Computed values

abstraction Rh(EtCp)(CO)2(g) + NH2(g) → Rh(cyclo[C(CH2CH2)CHCHCHCH])(CO)2(g) + NH3(g) by ωB97X-D3(BJ) => Hirshfeld atomic charge of rhodium in product 1 0.21 e, d(N–H) of the new bond in the second product 1.01 angstrom, MBO(N–H) for the new bond in the second product 1.00, q(N) (Hirshfeld, second product) -0.33 e